Calculated properties

Cd3PbSeTe3 (space group P3m1); MVS (remark: doubtful); hole effective mass (harmonic mean over directions): 0.479 m_e
Mg2SeTe (space group Pmc21), Pm ordering, 67% unlike pairs; DFT-PBEsol; volume per atom: 29.6 A^3/atom